Calculated properties

Substitutional Cu on the Ge site (Cu_Ge) in tetragonal germania (charge +1, spin 2, about C2v symmetry, nucleus: Cu with 6 O at 1.90 to 1.98 Å, part of the defect and with the most spin) was studied in HSE06 (remark: not checked against measurements; the sign means little, as η is near 1), where its quadrupole coupling eQVzz/h of ⁶³Cu equals -8.30 MHz and its field-gradient asymmetry η equals 0.92.